ordered Cs0.25Rb0.75Br (Pm-3m, #221) by LDA → E_mix (ref. RbBr and CsBr, both Fm-3m) 10.25 meV atom⁻¹